Simulation summary

## Cs₂F₆NaZn (space group Fm3̄m), +1% biaxial strain in the (111) plane, other dimensions held
r2SCAN results
E(ε) − E(0): 1.016 meV per atom
half-trace of the in-plane stress tensor (compression negative): 0.949 GPa

## Co₂Rh₃Ru₃ (space group Pmm2), +1.5% shear strain between [010] and [001]
PET-OMat-S (machine-learned potential) results
E(ε) − E(0): 0.921 meV per atom
τ: 1.484 GPa

## NbO₄Zr (space group R3̄m), +2% uniaxial strain along [0001]
PET-MAD-S 1.6 (machine-learned potential) results
E(ε) − E(0): 3.061 meV per atom
axial stress under uniaxial loading (tensile positive): 4.521 GPa

## AlGa₂LuNi₄ (space group R3̄m), +1% biaxial strain in the (10-10) plane
MACE-MPA-0 (machine-learned potential) results
E(ε) − E(0): 0.931 meV per atom
half-trace of the in-plane stress tensor (compression negative): 1.100 GPa

## NaAgI6 (space group P-1), -0.75% biaxial strain in the (001) plane
PBEsol results
E(ε) − E(0): 0.227 meV per atom
half-trace of the in-plane stress tensor (compression negative): -0.109 GPa

## Ba₅Ga₅Sn (space group P6̄m2), -2.4% biaxial strain in the (0001) plane
PET-OMat-S (machine-learned potential) results
E(ε) − E(0): 6.597 meV per atom
half-trace of the in-plane stress tensor (compression negative): -1.464 GPa

## Pt2In3 (space group P-3m1), -3% uniaxial strain along [0001]
PBEsol results
remark: doubtful
E(ε) − E(0): 8.414 meV per atom

## trirutile-type lithium hexafluorotitanate, +2.4% biaxial strain in the (100) plane, other dimensions held
PET-MAD-S 1.6 (machine-learned potential) results
E(ε) − E(0): 4.534 meV per atom
half-trace of the in-plane stress tensor (compression negative): 2.705 GPa

## CaIn₂Te₄ (space group I422), -1.5% biaxial strain in the (001) plane
PET-OMAD-S (machine-learned potential) results
E(ε) − E(0): 2.579 meV per atom
half-trace of the in-plane stress tensor (compression negative): -0.851 GPa

## Cu₃Ga₂Pt₂ (space group R3m), +3% uniaxial strain along [0001], other dimensions held
PET-OMat-S (machine-learned potential) results
E(ε) − E(0): 8.770 meV per atom
axial stress under uniaxial loading (tensile positive): 6.354 GPa

## Ag₂S₃SeSnSr (space group P1), -1.5% uniaxial strain along [010]
PET-OMat-S (machine-learned potential) results
E(ε) − E(0): 0.425 meV per atom
axial stress under uniaxial loading (tensile positive): -0.366 GPa

## CGe₂Si₇ (space group Imm2), +4.5% shear strain between [010] and [100]
PBEsol results
E(ε) − E(0): 5.634 meV per atom
τ: 2.195 GPa

## CeCoGeH (space group P4/nmm), -2.4% biaxial strain in the (110) plane, other dimensions held
r2SCAN results
E(ε) − E(0): 14.88 meV per atom
half-trace of the in-plane stress tensor (compression negative): -6.694 GPa

## L12 Pd₃Ti, +2.4% biaxial strain in the (111) plane
LDA results
E(ε) − E(0): 20.90 meV per atom
half-trace of the in-plane stress tensor (compression negative): 9.311 GPa

## Bi₄Se₃Te₃ (space group R3m), +0.8% uniaxial strain along [11-20]
BEEF-vdW results
E(ε) − E(0): 0.351 meV per atom
axial stress under uniaxial loading (tensile positive): 0.381 GPa

## MnSO4 (space group Cmcm), +1.5% shear strain between [010] and [100]
MACE-MPA-0 (machine-learned potential) results
E(ε) − E(0): 0.215 meV per atom
τ: 0.354 GPa

## CoSmY (space group Immm), +1% biaxial strain in the (100) plane, other dimensions held
MACE-MPA-0 (machine-learned potential) results
E(ε) − E(0): 1.322 meV per atom
half-trace of the in-plane stress tensor (compression negative): 0.810 GPa

## tetragonal perovskite potassium niobate, +1.8% shear strain between [110] and [001]
LDA results
E(ε) − E(0): 1.004 meV per atom
τ: 1.608 GPa

## Ba2In5Al3 (space group P-4m2), -1.5% biaxial strain in the (001) plane
PBEsol results
E(ε) − E(0): 3.389 meV per atom
half-trace of the in-plane stress tensor (compression negative): -1.347 GPa

## Ba₂LaNbO₆ (space group C2/m), -3% uniaxial strain along [010]
PET-MAD-S 1.6 (machine-learned potential) results
E(ε) − E(0): 6.482 meV per atom
axial stress under uniaxial loading (tensile positive): -4.311 GPa

## AgAu₂CuIn₄Te₈ (space group Amm2), +2% biaxial strain in the (001) plane
PBEsol results
E(ε) − E(0): 3.105 meV per atom
half-trace of the in-plane stress tensor (compression negative): 0.832 GPa

## chalcopyrite CuTe₂Tl, +3.38% shear strain between [100] and [001]
MACE-MPA-0 (machine-learned potential) results
E(ε) − E(0): 1.796 meV per atom
τ: 0.526 GPa

## AlRu₅Ti₄ (space group P4/mmm), +2.4% uniaxial strain along [100]
SevenNet-l3i5 (machine-learned potential) results
E(ε) − E(0): 5.899 meV per atom
axial stress under uniaxial loading (tensile positive): 5.413 GPa

## Bi₆GeTe₁₀ (space group R3̄m), -3.6% biaxial strain in the (0001) plane, other dimensions held
r2SCAN+D3(BJ) results
E(ε) − E(0): 27.61 meV per atom
half-trace of the in-plane stress tensor (compression negative): -3.869 GPa